{"compound": "mullite-type Al5O6(BO3)", "method": "r2SCAN meta-GGA", "clamped-ion dielectric permittivity ε(∞)": 2.58, "lowest optical phonon frequency at Γ [cm^-1]": 122, "maximum zone-center phonon frequency with LO-TO splitting [cm^-1]": 1440}
{"compound": "orthorhombic SrZrO3", "space_group": "Pnma, #62", "method": "r2SCAN meta-GGA", "clamped-ion dielectric permittivity ε(∞)": 4.25, "lowest optical phonon frequency at Γ [cm^-1]": 95, "maximum zone-center phonon frequency with LO-TO splitting [cm^-1]": 787}
{"compound": "cubic Ca3Al2Si3O12", "space_group": "Ia-3d, #230", "method": "r²SCAN0", "clamped-ion dielectric permittivity ε(∞)": 2.88, "lowest optical phonon frequency at Γ [cm^-1]": 158, "maximum zone-center phonon frequency with LO-TO splitting [cm^-1]": 1040}
{"compound": "BaYAgSe3", "space_group": "Cmcm", "method": "r²SCANh", "clamped-ion dielectric permittivity ε(∞)": 6.17, "lowest optical phonon frequency at Γ [cm^-1]": 47, "maximum zone-center phonon frequency with LO-TO splitting [cm^-1]": 214}
{"compound": "Sc4In2O9", "space_group": "P-3c1", "method": "r2SCAN meta-GGA", "clamped-ion dielectric permittivity ε(∞)": 4.33, "lowest optical phonon frequency at Γ [cm^-1]": 88, "maximum zone-center phonon frequency with LO-TO splitting [cm^-1]": 692, "mean polar phonon frequency [cm^-1]": 315}
{"compound": "orthorhombic K2ZnTe2", "space_group": "Ibam, #72", "method": "r2SCAN meta-GGA", "clamped-ion dielectric permittivity ε(∞)": 4.54}
{"compound": "orthorhombic MgCd2S3", "space_group": "Cmc21, #36", "method": "HSE06 hybrid DFT", "clamped-ion dielectric permittivity ε(∞)": 4.57, "lowest optical phonon frequency at Γ [cm^-1]": 51, "maximum zone-center phonon frequency with LO-TO splitting [cm^-1]": 377}
{"compound": "orthorhombic BiMg2O2(PO4)", "space_group": "Pnma, #62", "method": "r2SCAN meta-GGA", "clamped-ion dielectric permittivity ε(∞)": 3.31, "lowest optical phonon frequency at Γ [cm^-1]": 43, "maximum zone-center phonon frequency with LO-TO splitting [cm^-1]": 1149}
{"compound": "Ag7Hf6F31", "space_group": "R-3", "method": "r²SCAN0", "clamped-ion dielectric permittivity ε(∞)": 2.59, "lowest optical phonon frequency at Γ [cm^-1]": -101, "maximum zone-center phonon frequency with LO-TO splitting [cm^-1]": 611}
{"compound": "rhombohedral Y3InO6", "space_group": "R-3, #148", "method": "r2SCAN meta-GGA", "clamped-ion dielectric permittivity ε(∞)": 3.80, "lowest optical phonon frequency at Γ [cm^-1]": 98, "maximum zone-center phonon frequency with LO-TO splitting [cm^-1]": 628, "frequency of the softest polar mode [cm^-1]": 243, "Δn(0)": 0.237}
{"compound": "Na2MnGeO4", "space_group": "Pc", "method": "HSE06, on the structure from r²SCAN", "clamped-ion dielectric permittivity ε(∞)": 2.75}
{"compound": "K2CuNbS4", "space_group": "Fddd", "method": "HSEsol", "clamped-ion dielectric permittivity ε(∞)": 4.15, "lowest optical phonon frequency at Γ [cm^-1]": 28, "maximum zone-center phonon frequency with LO-TO splitting [cm^-1]": 475}
{"compound": "trigonal TlFeMo2O8", "space_group": "P-3, #147", "method": "HSE06, on the structure from r²SCAN+U", "clamped-ion dielectric permittivity ε(∞)": 3.65}
{"compound": "calcite-type FeBO3", "space_group": "R-3c, #167", "method": "HSE06 hybrid DFT", "clamped-ion dielectric permittivity ε(∞)": 4.42, "lowest optical phonon frequency at Γ [cm^-1]": 220, "maximum zone-center phonon frequency with LO-TO splitting [cm^-1]": 1394}
{"compound": "LiNb2O5", "space_group": "C2/m", "method": "HSE06 hybrid DFT", "clamped-ion dielectric permittivity ε(∞)": 5.11, "lowest optical phonon frequency at Γ [cm^-1]": -95, "maximum zone-center phonon frequency with LO-TO splitting [cm^-1]": 900}
{"compound": "cubic Ba6HfO8", "space_group": "Fm-3m, #225", "method": "PBE0", "clamped-ion dielectric permittivity ε(∞)": 3.41, "lowest optical phonon frequency at Γ [cm^-1]": 26, "maximum zone-center phonon frequency with LO-TO splitting [cm^-1]": 561}